DFT results

Task: estimate the PBEsol result for the vanadium tantalum tungsten carbide V₃Ta₂WC₆ (#99).
Answer: bulk modulus 329 GPa

Task: estimate the r²SCAN result for In3Al2P5 (I-4m2) (+2% biaxial strain in the (001) plane) (remark: without LO-TO splitting).
Answer: ω_max(Γ) 415 1/cm

Q: What does PBEsol give for RuTe2 (Pa-3) (at 3 GPa) (remark: doubtful: two programs disagree under PBEsol)?
A: The density of states within about 0.4 eV of the Fermi energy is 0.630 states/eV per atom.

Q: What does Stillinger-Weber (force field) give for Hg₄Se₂Te₅Zn₃ (#160) (ε_biax = +1.6% in the (11-20) plane)?
A: The volume per atom is 30.0 Å³/atom.

Task: estimate the SevenNet-l3i5 (machine-learned potential) result for hexagonal-diamond Ge (#194) (+2.4% (11-20) biaxial strain, out-of-plane dimension fixed).
Answer: E_strained − E_unstrained 10.63 meV atom⁻¹ and average of the two in-plane principal stresses (tension taken as positive) 2.800 GPa

Task: estimate the MACE-MPA-0 (machine-learned potential) result for Ba₆S₃Se₅Zr (#42).
Answer: volume per atom 36.2 Å³/atom

Task: estimate the PBEsol+SOC result for the Au-Mn compound Au₃Mn₂ (#139) (remark: not the ground state).
Answer: density of states within about 0.2 eV of the Fermi energy 0.451 states/eV per atom, maximum local spin moment 3.797 Bohr magnetons and maximum on-site orbital magnetic moment (absolute value) 0.035 Bohr magnetons

Q: What does r2SCAN+D3(BJ) give for AlCl₅H₂ (#1) (remark: doubtful)?
A: The harmonic mean of the directional hole effective masses is 4.785 m_0.